First-principles data

According to RPBE//rev-vdW-DF2, the reaction Ir(CH2CHCHCH2)(Cp)* → Ir(cyclo[CCHCHCHCH])(CH2CHCHCH2)* + H* on Ir(111) precovered with 5.6 NH per nm² (A = 1.61 nm²) (remark: the layer rearranges into a lower form than its reference; the layer has a lower arrangement that the search missed; counts from the reactant's rearranged layer; the top may be too high, as its layer is in a higher form than the reactant's; the search may have missed a lower arrangement of the layer; the reactant is unbound in this method, so this means little) has an activation barrier from the adsorbed reactant of 1.21 eV.

At the HSE06 level, a dangling bond on a Ga atom bonded to three N, with H added, near the interface of Si$_3$N$_4$ on the polar orientations of GaN (0.6 Å deep in GaN, interface 1, Ga-face (0001) GaN/Si$_3$N$_4$) (remark: one site in one model) shows a net spin moment (charge state 0) of 0.00 μB.

According to PBEsol, LuAlSi (Cmcm) (remark: not checked against measurements) has a ballistic conductance per area (across the (111) plane) of 0.460 ×10¹⁵ S/m² and a ballistic conductance per area (mean over all planes) of 0.411 ×10¹⁵ S/m².

According to r2SCAN+rVV10, a free-standing (111) film of 5 cation layers cut from non-polar orthorhombic (Pbcn) Hf0.5Zr0.5O2 (indexed on a 4.9 × 5.7 × 5.2 Å cell, Hf and Zr in alternate planes, with 2 × (O replaced by NH) on each face per 48 Å² cell) (remark: the same calculation in HSE06 missed its lab check; it may have no barrier to the lower form; sensitive to the arrangement of H; only metastable; the k-mesh can miss a band edge) has an ionisation energy (from the bulk band edge, face with the higher vacuum level) of 7.13 eV and an ionisation energy (from the bulk band edge, face with the lower vacuum level) of 7.00 eV.

At the HSE06 level, an O vacancy with added 2 H near the interface of La-doped HfO2/SiO2 on Si(001) (0.2 Angstrom into the amorphous HfO$_2$ layer from interface 2, the first SiO$_2$–HfO$_2$ interface) (remark: one site in one model; one charge is only metastable; this method missed its lab check) shows a transition level above valence band of Si (+2/+1) of 2.15 eV and a transition level above valence band of Si (+1/0) of -0.22 eV.

According to r2SCAN on r2SCAN+rVV10 geometries, an N atom (in H5N2Si; bonded to H, N and Si) of the adsorbed product of the step O-SiH3* + N2H4 → O-SiH2(NHNH2)* + H2 (earlier: SiH3(NiPr2) binds at O-H and loses NiPr2 as HNiPr2) on OH-terminated α-cristobalite SiO$_2$(101) bearing 4.9 single Si–OH groups per square nanometer (surface concentration Γ = 0.61 nm⁻²) (remark: the product may have lower forms) has a Bader charge of N (ground state) of -1.16 e, a Bader charge of N (with the core hole, counting its charge) of -1.05 e and an adsorbate's gain of Bader electrons with the core hole (which overstates the charge transfer) of 0.11.

According to r2SCAN+rVV10, the etch step (*Ge)(*GeH)2Ge• + Br2(g) → (*Ge)(*GeH)2GeBr + Br(g) (the dangling bond taking Br from Br2) on Ge(110) with a single hydrogen atom chemisorbed on each first-layer germanium atom (in-plane cell area of 1.36 nm²) (remark: without the halogen atom's spin-orbit coupling) has a zero-point correction to the adsorption energy before reaction of 0.01 eV and a zero-point correction to the reaction energy (from the separated reactants to the separated products) of 0.01 eV.

According to RPBE on r2SCAN geometries, an Sn atom occupying an Ti site in amorphous Ti$_{38}$B$_{25}$N$_{37}$ (averaged over sites) (remark: not checked against measurements; a learned potential made the glass; some hops don't start from their lowest state; sites were chosen for an easy hop of the host's atom) has a barrier to hop into a neighbouring Ti vacancy of 0.25 eV.

According to harmonic transition-state theory on rev-vdW-DF2, the reaction Mo(CH2CHCH2)Cp(CO)2* + O* → Mo(cyclo[CCHCHCHCH])(CH2CHCH2)(CO)2* + OH* on Mo(110) (remark: this method missed its lab check on barriers; an adsorbate's ring lies on the surface, and has nearly left its metal) has a log10 of the backward rate constant in s⁻¹ (300 °C, per site at unit coverages) of 2.0.

At the CCSD(T)//ωB97X-D3(BJ) level, the gas-phase dissociative ionization e⁻ + SnMe3(GeH3) → SnMe3⁺ + GeH3 + 2 e⁻ (remark: not checked against measurements) shows a thermochemical threshold energy at 0 K of 9.19 eV.

According to harmonic transition-state theory on r2SCAN+rVV10//rev-vdW-DF2, the reaction Ru(cymene)(chd)* + O* → Ru(chd)* + cyclo[C(CH(CH3)2)CHCHC(CH3)(O)CHCH]* on Ru(10-15) precovered with 5.9 O per nm² (1.69 nm² cell, chd: 1,3-cyclohexadiene, cymene: p-cymene) (remark: the same calculation in rev-vdW-DF2 missed its lab check on clean surfaces' barriers; the layer rearranges into a higher form than its reference, and a lower one may exist; an adsorbate's ring lies on the surface, and has nearly left its metal; an adsorbed state may be short-lived; it may split as it lands; the search may have missed a lower arrangement of the layer; an earlier saddle may be higher; may be too fast, as any rise to the separated fragments isn't counted) has a log10 of the forward rate constant in s⁻¹ (200 °C, per site at unit coverages) of -11.0, a log10 of the forward rate constant in s⁻¹ (300 °C, per site at unit coverages) of -6.8 and a log10 of the forward rate constant in s⁻¹ (400 °C, per site at unit coverages) of -3.9.

According to PBEsol ΔSCF on r2SCAN+rVV10 geometries, a surface O atom (bonded to H and Zn, and to O of the adsorbate; donating an H bond to O; 0.5 Å above the adsorbate-free surface's top heavy atom) beside adsorbed atomic O on hydroxylated (0001) slab of wurtzite ZnO (bridging OH: 5.6 nm⁻²) (surface concentration Γ = 0.92 nm⁻²) (remark: the slab has an unscreened polarization field; the slab's own field lowers the top's lines by roughly 0.2 eV against the substrate's; a bond of the surface opens; less sure, as electrons probably drifted into a level that the hole pulls down) has a core-level O 1s binding energy (from the vacuum level of the adsorbate-free surface, calibrated to one measured line) of 535.81 eV and a core-level O 1s binding-energy shift (relative to the substrate's own line) of 2.28 eV.

At the PBEsol level, diffusion of the interstitial F along the coincidence interface of C54 TiSi2(001) with Si-terminated 3C-SiC(111) (matched at 3:7 surface cells, rotated by 10.7°, SiC strained by 1.6% and 1%, with a the shortest axis and c the longest) (remark: the same calculation in r2SCAN missed its lab check; an idealized interface; some host atoms leave their sites in the lowest form) shows a migration barrier (along [110]) of 1.24 eV, a migration barrier (in the plane, perpendicular to [110]) of 1.24 eV, a migration barrier in the easiest direction minus the bulk's of 0.95 eV and a migration barrier in the easiest direction minus the bulk's, plus the segregation energy of -0.87 eV.

According to DLPNO-CCSD(T)/CBS//B3LYP-D4 plus ωB97M-V/SMD solvation, the aqueous cleavage of the Si-N bond of SiF3-NHSiH3 (a cluster model of silicon nitride) by H3PO4 (1 further explicit water, etchant at 1 mol/L, associative path) (remark: this method missed its lab check) has a Gibbs energy of the reactant complex relative to the separated reactants (25 °C) of 24.9 kJ/mol, a Gibbs energy of the first transition state relative to the separated reactants (Si-O forms, 25 °C) of 35.6 kJ/mol, a Gibbs energy of the first intermediate relative to the separated reactants (adduct, 25 °C) of 17.2 kJ/mol, a Gibbs energy of the second transition state relative to the separated reactants (H transfer, 25 °C) of 35.1 kJ/mol, a Gibbs energy of the second intermediate relative to the separated reactants (adduct, 25 °C) of -6.0 kJ/mol and a Gibbs energy of the third transition state relative to the separated reactants (Si-O forms, 25 °C) of 8.1 kJ/mol.

According to HSE06, the lithium–oxygen complex (Li$_\text{Ga}$–O$_\text{N}$) in GaN (gallium nitride) (charge 0, spin 1/2, about Cs symmetry, nucleus: Li with 2 N at 1.94 Å and 1 O at 2.01 Å, part of the defect, 2.43 Å from the atom with the most spin) has a principal ⁷Li hyperfine value (smallest in size) of -1.10 MHz, a principal ⁷Li hyperfine value (middle in size) of -8.63 MHz and a principal ⁷Li hyperfine value (largest in size) of -8.90 MHz.

According to ωB97X-D3(BJ), the transition state for gas-phase oxidative addition of H$_2$S to Ru(CO)$_4$ to give RuH(SH)(CO)$_4$ (singlet PES) has a S-H distance (breaking bond) of 1.59 Å, a S-H Mayer bond order (breaking bond) of 0.49, a Ru-S distance (forming bond) of 2.52 Å, a Ru-S Mayer bond order (forming bond) of 0.62, a Ru-H distance (forming bond) of 1.75 Å and a Ru-H Mayer bond order (forming bond) of 0.46.

At the r2SCAN+rVV10 level, S diffusion along the coincidence interface of Cu(111) with two sheets of 2H-MoS2 (coincidence-site match of 19:12 surface cells, θ = 6.6°, MoS$_2$ strain -0.2%, -0.2%) (remark: the same calculation in r2SCAN missed its lab check; an idealized interface) shows an activation energy including any defect formation (along [-101]) of 0.95 eV, an activation energy including any defect formation (along [1-21]) of 0.95 eV, an activation energy in the easiest direction minus the bulk's of -0.65 eV and an activation energy in the easiest direction minus the bulk's, plus the segregation energy of -1.67 eV.

According to RPBE-D3//r2SCAN+rVV10, GeH$_4$ on the fully Si–CH$_3$ terminated Si(111) surface (molecular adsorption, coverage 0.87 nm⁻²) (remark: not checked against measurements) has an adsorption energy (negative if bound) of -0.15 eV.

According to rev-vdW-DF2, the sublimation Ba2(C9H19N4)4(s) → Ba2(C9H19N4)4(g) (C9H19N4 has SMILES CC(=CC(C)=NN(C)C)[N-]N(C)C) (molecular crystal, space group P-1, 1 formula unit per primitive cell) (remark: this method missed its lab check on differences between like compounds; this functional's sublimation energies depend on the pseudopotentials) has a static sublimation energy (no vibrations) of 229.4 kJ/mol, a sublimation enthalpy at 298 K of 226.1 kJ/mol, an energy to separate the crystal into unrelaxed molecules of 245.1 kJ/mol and an energy change of a free molecule on relaxing from its shape in the crystal of -15.6 kJ/mol.

According to r2SCAN ΔSCF, a Ga atom (with a share of the trapped electrons; neighbours O at 1.91, 1.92 and 1.95 Å; nearest metal In at 2.67 Å; 1.71 Å from the defect) at an O vacancy with one H 3.5 Å away (charge -1; as H on metal; the missing O was bonded to 1 In and 2 Ga; the metals nearest to the vacant site are In at 1.5 Å, Ga at 1.7 Å, In at 2.6 Å, Ga at 2.9 Å and Ga at 3.2 Å) in amorphous In-Ga-Zn oxide (In:Ga:Zn = 1:2:1) (remark: not checked against measurements; a learned potential made the glass; metals trap two of the electrons, and in HSE06 such forms are almost never as stable as charge +1; without the cell's charged background, about 0.2 eV higher per unit of positive charge) has a core-level Ga 2p binding-energy shift (relative to its element's mean in the defect-free film) of -0.74 eV.

According to LAK on r2SCAN geometries, an O atom (bonded to 1 In and 2 Ga at 1.83 to 2.15 Å) (the higher in coupling of 2 such) in amorphous oxide of In and Ga in the atomic ratio 2:1 (quenched, defect-free, sample ID 7) (remark: such values missed their lab check; a learned potential made the glass) has a quadrupole coupling C_Q of ¹⁷O of 4.60 MHz.

According to r2SCAN+rVV10 on rev-vdW-DF2 geometries, an ordered monolayer of the carboxylic acid C12H25NO2 (R-COOH → RCOO* + H*, R = 11-aminoundecyl, H* on a surface anion) on bare monoclinic HfO$_2$($\bar{1}$11) substrate (remark: not checked against measurements; a small difference, which magnifies errors) has a reaction energy per added molecule (on going from 2.29 to 4.58 per nm², negative if favourable) of -2.9 eV.

According to HSE06, C on Si's site near the interface of nitrided SiO2 on the polar faces of 4H-SiC (1.1 Å into the 4H-SiC from interface 2, the C face, (000-1), of 4H-SiC against nitrided SiO2, at a site bonded to 2 C + 2 N) (remark: one site in one model; one charge is only metastable; its depth differs with its charge; this method missed its lab check) has a transition level above valence band of 4H-SiC (-2/-4) of 4.01 eV, a transition level below conduction band of 4H-SiC (-2/-4) of -0.88 eV, a transition level above valence band of amorphous SiO2 (-2/-4) of 6.29 eV, a transition level below conduction band of amorphous SiO2 (-2/-4) of 1.18 eV, a transition level above valence band of 4H-SiC (-3/-4) of 3.89 eV and a transition level below conduction band of 4H-SiC (-3/-4) of -0.76 eV.

According to HSE06, the calcium–niobium complex (Ca$_\text{Zr}$–Nb$_\text{Zr}$) in monoclinic zirconia (P2$_1$/c, no. 14) (lowest formation energy configuration for each q) (remark: the supercell may bias an open shell's anisotropy; not checked against measurements) has a lowest principal value of the elastic dipole (positive if it expands the crystal) (charge -2, Fermi level at the valence band top) of 0.5 eV, a middle principal value of the elastic dipole (positive if it expands the crystal) (charge -2, Fermi level at the valence band top) of 6.2 eV and a highest principal value of the elastic dipole (positive if it expands the crystal) (charge -2, Fermi level at the valence band top) of 13.0 eV.

At the PW6B95-D3(BJ)//ωB97X-D3(BJ) level, the product complex of the gas-phase abstraction MoHCp(CO)3 + O → MoCp(CO)3 + OH (on the triplet surface) (remark: not checked against measurements) shows an enthalpy at 298 K relative to the separated reactants of -266.4 kJ/mol.

According to r²SCAN, an O atom (bonded to 3 In and 1 Zn; 2.68 Å from the defect) at an O vacancy (charge 0; the missing O was bonded to 1 In and 3 Zn; nearest metals Zn at 1.9 Å, In at 2.2 Å, Zn at 2.3 Å, Zn at 2.3 Å and In at 3.3 Å) in amorphous oxide of In and Zn in the atomic ratio 2:1 (remark: not checked against measurements; a learned potential made the glass; includes a lasting rearrangement of the glass; with the core hole its sign may differ) has an initial-state O 1s binding-energy shift (relative to its element's mean in the defect-free film) of 0.37 eV and an initial-state O 1s binding-energy shift (relative to the same atom without the defect) of 0.16 eV.

At the r²SCAN level, Co impurity in IrSi (iridium monosilicide) (Pnma, no. 62) (chemical potentials bounded by the elemental phases or spontaneous vacancy formation, competing compounds not considered) (remark: this method missed its lab check; this route is in doubt) shows an equilibrium activation energy of diffusion by Si vacancies, from its most stable site (Ir-rich) of 3.30 eV and an equilibrium activation energy of diffusion by Si vacancies, from its most stable site (Si-rich) of 7.69 eV.

At the rev-vdW-DF2 level, SiH2I2 adsorbed on Ni/Si-terminated NiSi(111) precovered with 6.9 Cl per nm² (1.16 nm² cell) (remark: it may split as it lands) shows a I-Si bond length within the adsorbate of 2.46 Å and a longest Si-H bond length within the adsorbate of 1.49 Å.

According to HSE06, gallium on the phosphorus site (Ga$_\text{P}$) in GaP (gallium phosphide) (charge 0, spin 1, about C3v symmetry, nucleus: Ga with 3 P at 2.33 to 2.36 Å and 1 Ga at 2.50 Å, 2.5 Å from the atom with the most spin, mean of 3 alike) (remark: the ground state is unsure; the isotropic part lacks core polarization) has a principal ⁶⁹Ga hyperfine value (smallest in size) of 148 MHz, a principal ⁶⁹Ga hyperfine value (middle in size) of 149 MHz and a principal ⁶⁹Ga hyperfine value (largest in size) of 247 MHz.

According to B3LYP-D4/C-PCM, the first intermediate in the aqueous cleavage of the Si-Si bond of SiF3-SiF3 (a cluster model of silicon) by F⁻ (3 further explicit waters, etchant at 1 mol/L, associative path; at this point: adduct) has a Si-Si distance (bond to the leaving group) of 2.343 Å, a Si-O distance (new bond) of 1.667 Å and an angle between the new bond and the bond to the leaving group of 122 degrees.

At the optB88-vdW//rev-vdW-DF2 level, the reaction MoP(PF3)4* → Mo(PF3)4* + P* on Mo/N-terminated β-Mo2N(001) (remark: the same calculation in rev-vdW-DF2 missed its lab check; a pose with a barely broken bond is lower; only an estimate, as no saddle converged) shows an activation barrier from the adsorbed reactant of 0.06 eV.

According to PBEsol on HSE06 geometries, the boron–fluorine complex (B$_\text{Mg}$–F$_\text{O}$) in MgO (magnesium oxide) (charge +1, spin 1/2, about Cs symmetry, nucleus: Mg with 6 O at 2.04 to 2.11 Å and 1 B at 2.54 Å, 2.54 Å from the atom with the most spin, mean of 2 alike) has a quadrupole coupling eQVzz/h of ²⁵Mg of -1.05 MHz and a net spin on the atom (in its Voronoi cell) of 0.008 electrons.